Simulation summary

α-cristobalite SiO<sub>2</sub>(101) surface with 4.9 single silanol groups per nm², band of the symmetric C-H stretch of CH3 bonded to O (3 modes per cell) at the reacting site before the step O-Hf(OMe)3* + H2S → O-Hf(OMe)2(SH)* + MeOH (earlier: Hf(OMe)4 monomer binds at O-H and loses OMe as MeOH), cell area 1.6 nm²
functional: PBEsol
remark: such values missed their lab check in r2SCAN+rVV10
intensity-weighted mean harmonic frequency: 2913 cm-1